zinc-blende InP, P_In-V_In complex, charge 0, spin 1/2, about Cs symmetry, nucleus: P with 4 In at 2.56 to 2.57 Å, 4.06 Å from the atom with the most spin by DD-PBE0 on HSE06 geometries (remark: a lower, rearranged state exists; the isotropic part lacks core polarization) → A_iso(³¹P) 25.9 MHz, ³¹P anisotropic hyperfine coupling constant b (A∥ = a + 2b) 15.4 MHz